Calculated properties

crystal  case  method  remark  xx component of the bulk stress tensor at equal strain (x along the 3.85 Å in-plane cell vector, positive for tension) [GPa]  transverse in-plane stress in an equally strained bulk crystal (⊥ to the cell's 3.85 Å side, tension taken as positive) [GPa]  magnitude of the in-plane shearing stress parallel to the cell's 3.85 Å side in a bulk crystal under identical strain [GPa]  in-plane surface stress τ in the direction of the 3.85 Å cell vector (positive in tension) [N/m]  diagonal component of the surface stress tensor perpendicular to the 3.85 Å lattice vector (tension taken as positive) [N/m]  magnitude of the surface stress f_xy (x along the 3.85 Å cell edge) [N/m]
I41/amd TiO2 (anatase) as a freestanding (001) slab 6 cation layers thick  at +2% biaxial strain, bare  r2SCAN+rVV10  not checked against measurements  6.21  6.24  0.03  -1.38  5.15  0.01